{"formula": "LuYO₄", "sg": "C2/m", "xc": "AM05", "remark": "doubtful: it includes the strain energy of another functional's geometry", "energy of mixing from YO2 and LuO2 in the C2/m structure [meV/atom]": 1.137}